First-principles data

In experiments on GaAs (F-43m), the surface energy is 0.73 J/m² (single crystal, (110) face, indentation bend fracture). Within DFT-r2SCAN, gallium monoarsenide(0001) surface in R3̄m (t_film = 20.0 Å) is found to have a specific surface energy of 1.40 J m⁻².

Within DFT-PBE, Ga₂AlAs₃(100) surface in I4̄m2 (t_film = 6.1 Å) is found to have a specific surface energy of 0.66 J m⁻².

Within WC, the (11-20) surface of NbVN2 in P3m1 (6.2 Å film) (remark: doubtful: it includes the strain energy of another functional's geometry) is found to have a specific surface energy of 1.71 J m⁻².

Within DFT-PBEsol, HfTiN₂(110) surface in P4/mmm (t_film = 6.6 Å) (remark: doubtful: it includes the strain energy of another functional's geometry) is found to have a specific surface energy of 1.66 J m⁻².

GaAl₂As₂Sb(112̄0) surface in P3m1 (t_film = 6.2 Å) was studied in PET-OMat-S+D3(BJ) (machine-learned potential), where its specific surface energy equals 0.80 J m⁻².

CsCl-type ruthenium monosilicide(110) surface in Pm3̄m (t_film = 10.4 Å) was studied in DFT-PBEsol (remark: doubtful: it includes the strain energy of another functional's geometry), where its specific surface energy equals 1.99 J m⁻².

Within DFT-PBE, a (001) slab of galena (lead sulphide) in Fm3̄m (t_film = 12.0 Å) is found to have a specific surface energy of 0.15 J m⁻².

Within SevenNet-0 (machine-learned potential), CoAg₂Cu(010) surface in C2/m (t_film = 8.0 Å) is found to have a specific surface energy of 1.03 J m⁻².

SnPb₂CGe₂(100) surface in I4̄m2 (t_film = 4.2 Å) was studied in r2SCAN+SOC (remark: doubtful: it includes the strain energy of another functional's geometry), where its specific surface energy equals 0.54 J m⁻².

Within DFT-PBE, Mg₅SSe₃Te(100) surface in Imm2 (t_film = 4.3 Å) is found to have a specific surface energy of 0.35 J m⁻².

Within DFT-PBEsol, covellite cupric sulfide(0001) surface (t_film = 22.0 Å) (remark: doubtful: it includes the strain energy of another functional's geometry) is found to have a specific surface energy of 0.64 J m⁻².

Rb₃Bi(0001) surface in P6₃/mmc (t_film = 5.8 Å) was studied in DFT-PBE, where its specific surface energy equals 0.15 J m⁻².

gallium monoselenide(112̄0) surface in P6₃/mmc (t_film = 13.4 Å) was studied in DFT-PBE, where its specific surface energy equals 0.27 J m⁻².

CuPt-ordered InAlP₂(112̄0) surface (t_film = 8.1 Å) was studied in optB88-vdW (remark: doubtful: it includes the strain energy of another functional's geometry), where its specific surface energy equals 0.85 J m⁻².

bcc strontium(311) surface (t_film = 9.4 Å) was studied in PET-OMAD-S (machine-learned potential), where its specific surface energy equals 0.34 J m⁻².

Within Tersoff (force field), C₂Si(112̄0) surface in P3m1 (t_film = 8.8 Å) is found to have a specific surface energy of 1.28 J m⁻².